When NbTiAlC in P-6m2 is calculated with GGA-PBEsol, the V/N is 14 A^3/atom.
Measurements on WTe2 (Pmn21) find a formation enthalpy of -38 kJ/mol, or -0.131 eV/atom (single crystal, 298.15 K, fluorine combustion calorimetry). When WTe2 in Pnma is calculated with r²SCAN (remark: doubtful: it includes the strain energy of another functional's geometry), the enthalpy of formation is -0.1 eV per atom.
We ran SevenNet-0 (machine-learned potential) on Sr3ZnHF7 in Amm2 and found that its softest optical mode frequency at q = 0 (negative if unstable) is -172.8 cm-1.
We ran PBE0@PBE on a 2D sheet of GaSe and found that its ionization energy is 6.6 eV.
When α-TiNBr in Pmmn (+1.5% biaxial strain in the (001) plane, other dimensions held) is calculated with PBE+D3(BJ), the softest optical mode frequency at q = 0 (negative if unstable) is 67.64 cm-1.
We ran rSCAN on cubic CsPbF3 in Pm-3m and found that its calculated lowest direct bandgap is 3.353 eV.
We ran SCAN on BiNb2AsS4 in P-3m1 and found that its DOS within ~0.2 eV of E_F is 0.262 states/eV per atom.
When TaTiRu2Rh2Co2 in Pmmm (-1.2% biaxial strain in the (001) plane) is calculated with GGA-PBEsol, the DOS within ~0.2 eV of E_F is 1.065 states/eV per atom, the elastic strain energy is 4.937 meV/atom and the mean biaxial stress (tension positive) is -4.751 GPa.
In the lab, unstrained GaN (2H, P63mc) shows a band gap of 3.5 eV (2 K, gap at Gamma). When hexagonal GaN (+2% uniaxial strain along [1-100], other dimensions held) is calculated with PBE0@PBE, the calculated lowest direct bandgap is 3.670 eV.
When Ta2V3CN4 in P3m1 is calculated with GGA-PBE, the enthalpy of formation is -0.9 eV per atom.
When Ag2Ni2Si2O7 in Ama2 is calculated with PBE+U, the a-axis lattice constant is 13.71 angstrom, the unit cell dimension b is 9.759 angstrom and the c is 5.088 angstrom.
When unstrained BaTiO3 (tetragonal, P4mm) is measured, the smallest direct gap is 3.13 eV (single crystal, 298 K, from k^2 extrapolation, optical absorption edge). When rhombohedral BaTiO3 (+4.5% biaxial strain in the (0001) plane) is calculated with WC, the calculated lowest direct bandgap is 2.993 eV.
When LaPt2GeSn in Pmm2 is calculated with PET-MAD-S 1.6 (machine-learned potential) (remark: without LO-TO splitting), the highest-frequency Γ mode without LO–TO splitting is 208 cm-1.
We ran r2SCAN+rVV10 on GeGa2Sb2Se7 in P3m1 and found that its V/N is 24 A^3/atom.
We ran GW (G0W0 from PBE) on SiC7 in P-43m (-1% biaxial strain in the (001) plane) and found that its calculated lowest direct bandgap is 3.866 eV.
When a sheet of SiP (-2% biaxial strain in its plane) is calculated with PET-OMat-S (machine-learned potential), the elastic strain energy is 8.364 meV/atom and the average in-plane stress (tensile positive) is -2.317 N/m.